Calculated properties

When C2 N1 O3 Y6 (No. 12) is calculated with DFT (r2SCAN), the shortest distance from O to its first shell of neighbours is 2.487 Å and the longest distance from O to its first shell of neighbours is 2.493 Å.
When BaPb2V6O18 (C2) is calculated with hybrid DFT (HSE06), the shortest distance from O to its first shell of neighbours is 1.619 Å and the longest distance from O to its first shell of neighbours is 1.807 Å.
We ran rVV10 on antimony(III) oxide (No. 14) and found that its shortest distance from O to its first shell of neighbours is 2.047 Å and its longest distance from O to its first shell of neighbours is 2.505 Å.
We ran DFT (r2SCAN) on ordered Mg$_{0.5}$Hg$_{0.5}$O (No. 166) (uniaxial strain ε = +2.4% along [0001]) (remark: doubtful: two programs disagree under PBEsol) and found that its shortest distance from O to its first shell of neighbours is 2.019 Å.
When Br1 Cl1 H2 Na4 O2 (No. 6) is calculated with hybrid DFT (HSE06), the shortest distance from O to its first shell of neighbours is 0.961 Å and the longest distance from O to its first shell of neighbours is 0.961 Å.
When AgSeO3 (P21/m) is calculated with hybrid DFT (HSE06), the shortest distance from O to its first shell of neighbours is 1.646 Å and the longest distance from O to its first shell of neighbours is 1.884 Å.
We ran DFT (r2SCAN) on Cs2 F4 O2 Os1 (No. 12) and found that its shortest distance from O to its first shell of neighbours is 1.737 Å and its longest distance from O to its first shell of neighbours is 1.737 Å.
When Hf1 O8 Sr1 V2 (No. 12) is calculated with DFT (r2SCAN), the shortest distance from O to its first shell of neighbours is 1.644 Å and the longest distance from O to its first shell of neighbours is 1.752 Å.
When tricalcium tungstate (No. 12) is calculated with DFT (r2SCAN), the shortest distance from O to its first shell of neighbours is 1.922 Å and the longest distance from O to its first shell of neighbours is 1.927 Å.
When KNa2PO3S (Cm) is calculated with DFT (r2SCAN), the shortest distance from O to its first shell of neighbours is 1.535 Å and the longest distance from O to its first shell of neighbours is 1.536 Å.
When tellurium dioxide (No. 5) is calculated with DFT-PBEsol, the shortest distance from O to its first shell of neighbours is 1.909 Å and the longest distance from O to its first shell of neighbours is 2.000 Å.
We ran hybrid DFT (HSE06) on scandium niobate (No. 36) (+1.6% equibiaxial strain in (001)) (remark: doubtful: two programs disagree under PBEsol) and found that its shortest distance from O to its first shell of neighbours is 1.781 Å.